Relaxed structures from a DFT study of S on P's site at the perfect screw dislocation in InP (F-43m)

They can include metastable forms and reference structures, such as a clean host or a free molecule. Learned potentials proposed many of the starting structures, and made any amorphous part.

The defect in the dipole's cell (In288P287S, charge +1), relaxed in r2SCAN:
576
Lattice="22.1075 -20.4519 2.0873 21.4886 20.4519 -2.0897 0 0 16.707" pbc="T T T"
In 31.322 10.645 -1.022
P 14.401 9.719 -0.795
P 28.897 9.849 -0.795
In 14.392 7.162 -0.704
P 26.493 6.433 -0.601
P 21.649 9.806 -0.568
In 16.807 10.589 -0.636
In 24.058 10.679 -0.611
P 16.807 13.146 -0.602
In 26.462 14.111 -0.636
P 19.251 6.376 -0.543
In 21.656 7.251 -0.521
P 24.052 13.236 -0.538
In 19.211 14.022 -0.509
In 19.278 3.825 -0.384
P 19.189 16.576 -0.345
In 21.588 17.462 -0.324
In 42.376 0.419 0.026
P 21.497 20.007 -0.024
In 6.023 0.499 0.107
In 31.302 0.561 0.228
P 26.743 -3.79 0.421
In 14.698 -3.074 0.412
P 5.917 3.038 0.416
In 37.414 3.749 0.448
In 29.172 -3.037 0.56
P 35.006 2.825 0.629
P 12.348 -4.046 0.738
In 8.326 3.848 0.679
In 12.285 -6.564 0.819
P 8.329 6.416 0.784
P 31.633 -7.215 0.861
In 32.556 7.231 0.919
P 10.75 9.778 1.02
P 32.551 9.79 1.029
In 10.746 7.21 1.132
P 9.838 -7.249 1.185
In 34.033 -6.377 1.238
P 33.999 -3.779 1.337
In 30.138 3.97 1.319
P 30.115 6.497 1.251
In 13.174 10.583 1.251
In 27.693 10.704 1.326
P 13.231 2.89 1.379
P 15.617 6.337 1.421
P 27.697 13.265 1.415
P 11.15 -0.613 1.521
In 18.025 7.203 1.53
In 25.279 7.285 1.491
P 18.02 9.76 1.468
P 25.28 9.841 1.465
In 20.428 10.633 1.522
In 15.586 13.998 1.471
P 4.944 -3.783 1.645
In 36.443 -3.032 1.638
In 7.342 -2.875 1.565
P 27.757 3.001 1.611
In 15.627 3.778 1.582
P 22.874 6.408 1.573
P 20.419 13.189 1.579
In 22.825 14.064 1.57
P 20.493 2.966 1.736
In 22.887 3.856 1.732
P 22.792 16.616 1.747
P 36.254 -0.487 1.974
P 25.325 -0.434 2.046
In 13.459 0.382 2.003
In 27.669 0.471 2.027
P 18.2 -0.468 2.11
In 20.587 0.424 2.06
In 38.697 0.386 2.088
In 2.386 0.457 2.083
P 7.237 -0.355 2.173
P 20.807 -17.486 2.405
In 23.209 -16.599 2.413
P 23.093 -3.842 2.393
In 18.28 -3.016 2.386
P 15.883 -3.894 2.526
In 25.489 -2.968 2.468
P 38.648 2.923 2.503
In 4.718 3.877 2.522
P 23.181 -14.044 2.565
In 18.328 -13.262 2.605
In 25.589 -13.177 2.645
In 20.733 -9.828 2.615
P 20.724 -7.269 2.56
In 23.128 -6.397 2.571
P 15.916 -14.14 2.711
P 18.325 -10.702 2.668
P 25.588 -10.615 2.673
P 28.003 -7.181 2.728
In 15.893 -6.449 2.666
P 30.474 -3.767 2.742
In 11.037 -3.019 2.698
In 27.996 -9.746 2.816
P 9.553 3.125 2.839
In 33.8 3.776 2.831
In 13.487 -9.857 2.885
P 13.489 -7.304 2.922
In 30.429 -6.356 2.916
P 33.783 6.341 2.951
In 9.485 0.589 3.089
In 31.252 0.606 3.188
In 31.331 10.67 3.156
P 35.287 -7.31 3.302
In 8.628 -6.33 3.318
P 11.984 6.347 3.272
P 31.357 3.132 3.387
In 11.988 3.774 3.392
In 28.905 7.296 3.385
P 14.383 9.761 3.387
P 28.908 9.852 3.392
P 8.664 -3.757 3.516
In 32.863 -3.024 3.531
In 14.393 7.196 3.476
In 16.799 10.604 3.541
In 26.46 14.1 3.534
P 19.243 6.357 3.635
P 26.501 6.425 3.566
P 21.647 9.795 3.608
In 24.055 10.669 3.567
P 16.791 13.164 3.574
P 24.051 13.225 3.636
P 37.684 -3.898 3.699
P 16.853 2.918 3.719
In 26.52 3.872 3.697
In 21.648 7.239 3.654
In 19.2 14.033 3.671
In 40.084 -3.018 3.838
In 3.704 -2.949 3.779
P 24.12 3.001 3.825
In 19.258 3.801 3.798
P 19.168 16.589 3.837
In 21.571 17.472 3.86
P 29.022 -0.381 4.046
P 39.998 -0.468 4.112
In 16.894 0.382 4.136
In 24.181 0.459 4.139
P 14.457 -0.488 4.249
P 3.535 -0.415 4.164
P 21.81 -0.445 4.156
In 35.271 0.391 4.219
In 42.392 0.42 4.163
In 5.907 0.456 4.249
P 21.462 20.019 4.165
P 24.425 -17.45 4.482
In 19.572 -16.65 4.515
P 19.495 -3.875 4.483
In 21.89 -2.991 4.464
In 19.517 -6.429 4.646
P 26.735 -3.794 4.594
In 14.633 -3.033 4.588
P 5.943 3.019 4.596
In 37.434 3.782 4.646
P 19.55 -14.092 4.678
P 26.801 -14.02 4.739
In 21.959 -13.214 4.659
P 21.953 -10.655 4.705
In 24.362 -9.785 4.748
P 17.115 -7.303 4.739
P 24.355 -7.223 4.678
In 29.132 -2.908 4.689
P 32.957 -0.615 4.691
In 14.714 -13.281 4.836
In 17.119 -9.858 4.771
In 26.764 -6.357 4.784
P 35.034 2.893 4.847
In 29.209 -13.172 4.926
P 14.714 -10.728 4.929
P 29.208 -10.615 4.921
P 12.193 -3.778 4.888
In 8.325 3.963 4.901
P 31.638 -7.253 5.047
In 12.23 -6.371 4.989
P 8.315 6.497 4.975
In 32.548 7.217 5.088
In 31.63 -9.816 5.156
P 10.752 9.79 5.202
P 32.547 9.78 5.199
In 10.754 7.226 5.308
P 9.833 -7.216 5.366
In 34.087 -6.572 5.405
P 30.129 6.42 5.439
P 34.152 -4.052 5.493
In 30.125 3.86 5.55
In 13.173 10.592 5.469
In 27.681 10.704 5.499
P 13.213 2.828 5.59
P 15.609 6.314 5.591
P 18.018 9.755 5.637
P 25.276 9.825 5.639
P 27.678 13.257 5.596
In 7.366 -2.922 5.716
P 22.872 6.404 5.746
In 18.017 7.194 5.703
In 25.279 7.267 5.663
In 20.427 10.632 5.695
P 20.423 13.19 5.747
In 15.583 13.99 5.667
In 22.831 14.069 5.741
P 4.953 -3.799 5.814
In 36.505 -3.077 5.813
P 27.72 3.034 5.804
In 15.613 3.749 5.768
P 20.499 2.964 5.906
In 22.897 3.852 5.897
P 22.806 16.625 5.913
In 9.461 0.551 6.041
In 27.806 0.499 6.124
P 18.197 -0.48 6.206
P 36.569 -0.535 6.176
P 25.415 -0.402 6.237
In 20.578 0.418 6.196
P 7.121 -0.415 6.3
In 38.904 0.401 6.27
In 2.369 0.456 6.296
In 13.355 0.345 6.436
In 18.265 -3.024 6.544
P 20.803 -17.488 6.574
In 23.204 -16.606 6.583
P 23.112 -3.83 6.58
In 25.509 -2.94 6.642
P 23.181 -14.05 6.738
P 20.731 -7.26 6.744
P 15.871 -3.909 6.658
P 38.688 2.927 6.677
In 4.713 3.876 6.673
In 18.338 -13.247 6.786
In 25.588 -13.179 6.823
P 25.581 -10.621 6.848
In 20.739 -9.819 6.796
In 15.888 -6.463 6.825
In 23.137 -6.387 6.752
P 15.928 -14.114 6.903
P 18.331 -10.689 6.853
P 27.987 -7.209 6.897
P 30.412 -3.802 6.861
In 13.481 -9.864 7.021
In 27.994 -9.77 6.988
P 13.476 -7.307 7.018
P 32.945 -0.611 6.951
P 9.542 2.987 6.969
In 33.746 3.788 7.033
In 30.402 -6.365 7.076
In 11.042 -3.128 7.13
P 33.769 6.351 7.134
In 31.322 10.646 7.331
In 32.843 -3.126 7.447
P 11.969 6.341 7.445
In 8.606 -6.351 7.509
In 11.939 3.774 7.544
In 28.895 7.301 7.531
P 35.277 -7.303 7.562
P 11.151 -0.612 7.611
P 31.346 2.996 7.609
P 14.4 9.719 7.56
P 28.897 9.85 7.557
P 8.614 -3.793 7.73
P 26.495 6.428 7.748
In 14.392 7.162 7.65
In 16.806 10.589 7.718
In 24.06 10.676 7.738
In 26.462 14.11 7.716
P 19.253 6.375 7.81
In 21.659 7.248 7.83
P 21.651 9.804 7.784
P 16.806 13.146 7.752
P 24.052 13.234 7.813
In 19.21 14.023 7.845
P 37.672 -3.908 7.923
In 3.721 -2.936 7.947
P 16.887 2.933 7.899
In 26.508 3.875 7.902
In 40.069 -3.023 8.037
P 24.108 3.002 8.005
In 19.281 3.823 7.969
P 19.188 16.576 8.01
In 21.587 17.462 8.031
In 35.157 0.349 8.137
P 3.621 -0.397 8.339
P 21.773 -0.437 8.325
P 28.923 -0.418 8.275
In 17.102 0.405 8.308
In 24.162 0.456 8.283
P 21.496 20.008 8.331
P 14.772 -0.533 8.4
P 39.992 -0.479 8.374
In 42.376 0.419 8.381
In 6.022 0.499 8.461
In 31.259 0.561 8.521
In 21.872 -2.983 8.632
P 24.417 -17.447 8.66
In 19.596 -16.632 8.695
P 19.474 -3.866 8.655
In 21.969 -13.21 8.834
In 19.505 -6.422 8.821
P 26.75 -3.803 8.767
In 14.699 -3.074 8.766
P 5.917 3.038 8.771
In 37.417 3.751 8.802
P 19.563 -14.081 8.854
P 26.804 -14.018 8.917
P 21.959 -10.653 8.882
In 24.366 -9.785 8.926
P 17.098 -7.291 8.918
P 24.359 -7.227 8.856
In 29.16 -2.927 8.87
In 14.7 -13.257 9.017
In 17.106 -9.85 8.95
In 26.767 -6.361 8.956
P 35.013 2.829 8.983
In 8.326 3.849 9.033
In 29.207 -13.148 9.137
P 14.689 -10.694 9.106
P 29.213 -10.592 9.11
P 12.348 -4.046 9.092
P 8.329 6.417 9.138
P 31.631 -7.217 9.218
In 12.286 -6.563 9.173
In 31.64 -9.789 9.338
In 32.557 7.235 9.273
P 10.748 9.782 9.377
P 32.553 9.794 9.384
P 9.839 -7.248 9.538
In 10.745 7.213 9.487
In 34.029 -6.372 9.59
P 30.117 6.503 9.605
In 13.173 10.586 9.605
P 33.991 -3.774 9.688
P 13.231 2.89 9.732
In 30.126 3.974 9.675
In 27.694 10.705 9.678
P 15.618 6.337 9.774
In 25.281 7.287 9.838
P 18.021 9.76 9.821
P 25.281 9.842 9.816
P 27.697 13.266 9.768
In 15.583 13.999 9.824
In 7.342 -2.876 9.918
P 11.151 -0.613 9.874
In 15.628 3.779 9.935
P 22.877 6.407 9.925
In 18.026 7.202 9.882
In 20.429 10.632 9.874
P 20.419 13.188 9.931
In 22.826 14.062 9.922
P 4.944 -3.783 9.998
In 36.434 -3.031 9.99
P 27.745 3.022 9.981
P 20.496 2.966 10.089
In 22.892 3.853 10.078
P 22.792 16.615 10.1
P 36.251 -0.486 10.326
In 27.705 0.464 10.322
P 25.339 -0.417 10.415
In 13.46 0.382 10.356
In 20.594 0.423 10.413
In 38.693 0.386 10.442
In 2.385 0.457 10.438
P 18.205 -0.467 10.465
P 7.238 -0.355 10.527
P 23.098 -3.839 10.744
In 18.282 -3.016 10.74
P 20.808 -17.485 10.759
In 23.209 -16.599 10.767
In 25.494 -2.954 10.797
P 23.181 -14.044 10.919
P 20.725 -7.267 10.913
In 23.129 -6.394 10.921
P 15.885 -3.893 10.88
P 38.649 2.924 10.858
In 4.719 3.878 10.876
In 18.33 -13.26 10.959
In 25.589 -13.177 10.999
P 18.326 -10.7 11.022
P 25.588 -10.615 11.026
In 20.734 -9.826 10.968
In 15.894 -6.448 11.02
P 15.919 -14.137 11.064
P 28.002 -7.181 11.077
P 30.46 -3.756 11.068
In 11.038 -3.018 11.051
In 13.488 -9.855 11.24
In 27.995 -9.743 11.169
P 9.553 3.125 11.193
In 33.794 3.777 11.18
P 13.49 -7.301 11.276
In 30.422 -6.333 11.262
P 33.786 6.343 11.304
In 9.485 0.589 11.442
In 31.299 0.596 11.473
In 31.332 10.673 11.509
P 11.984 6.348 11.625
P 35.284 -7.308 11.655
In 8.628 -6.33 11.671
P 31.355 3.126 11.732
In 11.988 3.775 11.745
In 28.906 7.303 11.736
P 14.383 9.762 11.739
P 28.909 9.857 11.746
In 14.394 7.197 11.829
P 8.664 -3.756 11.87
In 32.837 -3.021 11.876
P 26.497 6.45 11.924
In 16.799 10.605 11.893
In 24.056 10.669 11.919
P 16.791 13.164 11.926
In 26.46 14.1 11.887
In 26.509 3.901 12.038
P 19.244 6.358 11.987
In 21.649 7.24 12.005
P 21.647 9.796 11.961
P 24.052 13.225 11.989
In 19.2 14.033 12.023
P 37.68 -3.896 12.051
In 3.704 -2.949 12.133
P 16.853 2.919 12.071
In 19.259 3.802 12.148
In 40.081 -3.017 12.192
P 24.118 3.009 12.182
P 19.168 16.589 12.189
In 21.571 17.472 12.212
P 29.053 -0.365 12.406
P 39.993 -0.468 12.467
P 3.535 -0.415 12.517
P 21.813 -0.442 12.516
In 16.894 0.382 12.488
In 42.388 0.42 12.518
In 24.183 0.466 12.487
P 21.462 20.018 12.518
P 14.457 -0.487 12.602
In 35.258 0.383 12.572
In 5.907 0.456 12.602
P 24.426 -17.449 12.836
P 19.499 -3.873 12.837
In 21.895 -2.989 12.814
In 19.572 -16.649 12.869
P 26.737 -3.789 12.934
In 14.633 -3.033 12.942
P 5.943 3.019 12.949
P 19.551 -14.092 13.032
In 21.96 -13.213 13.013
P 24.357 -7.221 13.03
In 19.519 -6.427 12.999
In 29.129 -2.887 13.014
In 37.429 3.78 12.999
P 26.802 -14.018 13.093
P 21.954 -10.653 13.059
In 17.121 -9.857 13.125
In 24.363 -9.782 13.101
P 17.117 -7.301 13.093
In 26.765 -6.352 13.13
P 32.944 -0.614 13.051
In 14.715 -13.28 13.189
P 12.194 -3.777 13.242
P 35.028 2.889 13.196
In 29.21 -13.169 13.28
P 14.715 -10.727 13.282
P 29.208 -10.611 13.275
In 12.231 -6.369 13.343
In 8.326 3.964 13.254
P 8.316 6.498 13.328
P 31.633 -7.238 13.398
In 32.551 7.219 13.439
In 31.627 -9.804 13.511
P 10.752 9.793 13.553
P 32.549 9.781 13.552
P 9.834 -7.213 13.72
In 10.754 7.227 13.66
In 34.086 -6.568 13.758
P 34.144 -4.048 13.836
P 30.13 6.427 13.791
In 13.174 10.592 13.822
P 13.213 2.828 13.943
In 30.137 3.868 13.881
P 15.609 6.315 13.943
In 27.681 10.706 13.853
P 27.678 13.259 13.95
In 25.275 7.277 14.022
P 18.019 9.755 13.99
P 25.275 9.833 13.997
In 20.428 10.632 14.048
In 15.585 13.989 14.02
In 7.366 -2.922 14.069
In 15.612 3.749 14.121
P 22.869 6.41 14.102
In 18.017 7.195 14.056
P 20.424 13.19 14.1
In 22.832 14.069 14.094
P 4.953 -3.799 14.167
In 36.499 -3.078 14.165
P 27.718 3.083 14.159
In 22.89 3.859 14.247
P 20.495 2.967 14.261
P 22.807 16.624 14.265
In 9.461 0.551 14.394
In 27.763 0.559 14.365
P 36.559 -0.536 14.532
In 20.572 0.421 14.548
P 18.194 -0.48 14.56
P 25.422 -0.397 14.605
In 38.896 0.401 14.626
In 2.369 0.456 14.649
P 7.121 -0.415 14.654
In 13.354 0.345 14.789
P 20.803 -17.488 14.929
In 23.204 -16.605 14.937
P 23.118 -3.824 14.935
In 18.266 -3.024 14.897
P 15.871 -3.909 15.012
In 25.517 -2.941 14.979
P 38.684 2.927 15.03
In 4.713 3.876 15.027
P 23.182 -14.049 15.092
In 18.337 -13.247 15.14
In 20.74 -9.817 15.149
P 20.734 -7.258 15.098
In 23.141 -6.384 15.103
In 25.589 -13.176 15.176
P 18.332 -10.689 15.207
P 25.583 -10.617 15.201
P 27.989 -7.2 15.248
In 15.889 -6.463 15.178
P 30.413 -3.77 15.212
P 15.927 -14.115 15.257
In 27.995 -9.765 15.342
P 32.925 -0.618 15.31
P 9.542 2.987 15.322
In 13.482 -9.863 15.375
P 13.477 -7.307 15.372
In 30.402 -6.351 15.429
In 33.737 3.772 15.381
In 11.042 -3.128 15.484
P 33.762 6.339 15.486
In 32.857 -3.132 15.804
P 11.969 6.34 15.796
P 35.278 -7.302 15.913
In 8.606 -6.35 15.863
In 11.939 3.774 15.897
In 28.895 7.302 15.884
P 11.15 -0.612 15.965
P 31.323 2.975 15.954
P 8.614 -3.793 16.084
P 37.672 -3.908 16.273
In 3.721 -2.936 16.3
P 16.885 2.933 16.253
In 26.493 3.884 16.261
In 40.07 -3.024 16.389
P 24.099 3.009 16.359
In 35.152 0.344 16.495
S 28.886 -0.436 16.62
In 24.147 0.468 16.636
P 39.992 -0.48 16.725
P 3.622 -0.397 16.692
P 21.767 -0.436 16.677
In 17.099 0.406 16.661
P 14.769 -0.534 16.753
P 24.417 -17.447 17.013
In 19.593 -16.632 17.048
P 19.475 -3.866 17.008
In 21.873 -2.983 16.986
P 19.563 -14.081 17.208
In 21.97 -13.208 17.188
P 21.961 -10.65 17.236
P 24.363 -7.22 17.21
In 19.505 -6.423 17.175
P 26.805 -14.017 17.27
In 17.104 -9.853 17.303
In 24.369 -9.782 17.28
P 17.097 -7.293 17.271
In 26.772 -6.363 17.312
In 14.694 -13.264 17.37
In 29.207 -13.148 17.49
P 14.686 -10.699 17.459
P 29.214 -10.59 17.463
In 31.641 -9.79 17.689
